Simulation summary

Task: estimate the r2SCAN result for BaLa5Hf12N18 (space group C2/m, no. 12).
Answer: ΔHf -1.8 eV atom⁻¹

Q: What does HSEsol give for Al31Bi2Sb15As16 (space group P1)?
A: The ΔHf is -0.4 eV atom⁻¹.

Task: estimate the r²SCAN+rVV10 result for V2O5 (divanadium pentoxide) (space group C2/m, no. 12).
Answer: ΔHf -2.5 eV atom⁻¹
In the lab, V2O5 (orthorhombic, Pmmn) shows a formation enthalpy of -1551 kJ/mol (298 K).

Task: estimate the r2SCAN result for KCuZrSeS2 (space group Cmcm).
Answer: ΔHf -1.4 eV atom⁻¹